DFT results

When MgBi₂O₆ (No. 162) is calculated with r2SCAN+rVV10, the calculated difference between the minimum direct gap and the fundamental band gap of the freestanding monolayer is 0.19 eV, the isolated-layer ionization energy IE (work function if metallic) is 8.67 eV, the vacuum level offset ΔE_vac between the two sides of an isolated layer is 0.00 eV, the calculated band gap increase from bulk to freestanding monolayer is 0.78 eV and the net magnetic moment per unit area of a freestanding monolayer is 0 μB per nm².

When BiSbS₄ (No. 36) is calculated with vdW-DF-cx, the calculated difference between the minimum direct gap and the fundamental band gap of the freestanding monolayer is 0.27 eV, the isolated-layer ionization energy IE (work function if metallic) is 5.59 eV, the vacuum level offset ΔE_vac between the two sides of an isolated layer is 0.23 eV, the calculated band gap increase from bulk to freestanding monolayer is 0.46 eV and the net magnetic moment per unit area of a freestanding monolayer is 0 μB per nm².